Calculated properties

Compound & Space group & Case & Method & Remark & Result & experiment \\
\hline
CoNiCd2Sb8 & P-1 & - & LDA (VWN) & - & DOS within ~0.4 eV of E$_{F}$ 0.622 states/eV per atom & - \\
LiCrS2 & C2/m & neutral Cr vacancy, 32-atom cell & DFT (PBEsol) & doubtful: the moment doesn't fit the electron count, so bands are partly filled on this k-mesh & total spin magnetic moment of the cell 2.123 Bohr magnetons; largest local spin magnetic moment μ$_{spin}$ 2.498 Bohr magnetons & - \\
InCu$_{3}$O$_{2}$(0001) slab & R$\bar{3}$m & 13.0 Å thick film & DFT (PBEsol) & - & electron affinity (EA) 4.1 eV & - \\
ordered Sn$_{0.5}$Ge$_{0.25}$Si$_{0.25}$ & R3m & - & MACE-MPA-0 (machine-learned potential) & - & mean atomic volume 28 Å^3/atom & - \\
MgBe$_{4}$Au$_{3}$ & R3 & neutral Mg-site vacancy (VMg), 32-atom simulation cell, with respect to the elemental phases & DFT (PBE) & - & formation energy E$_{f}$ 1.2 eV & - \\
sanmartinite (ZnWO$_{4}$) & - & (001) face, 12.3 Å thick film & HSE06@PBE & - & calculated direct gap E$_{g}$,dir 4.830 eV & - \\
Bi2Sb2Se3S3 & Cm & sheet, 1 layer & PBE+D4 & doubtful & IP 5.9 eV & - \\
NiS & Fm-3m & (110) surface, 13.2 Å film & r2SCAN meta-GGA & doubtful: it includes the strain energy of another functional's geometry & surface energy 0.9 J m-2 & - \\
MoSeTe & P6$_{3}$mc & 2D sheet, thickness of 2 layers & PBE+D3(BJ) & doubtful & electron affinity (EA) 4.7 eV & - \\
Ge$_{2}$SiC(11$\bar{2}$0) slab & P3m1 & 3.6 Å thick film & DFT (PBE) & - & electron affinity (EA) 4.4 eV & - \\
ordered Mg$_{0.6}$Zn$_{0.4}$O(100) slab & C2/m & 13.1 Å thick film & DFT (PBE) & - & vacuum work function 5.1 eV & - \\
ZnO & F$\bar{4}$3m & - & DFT (PBE) & - & bulk elastic modulus 131 GPa & ZnO (wurtzite, P63mc): bulk modulus 144 GPa (single crystal, average computed from measured stiffnesses) \\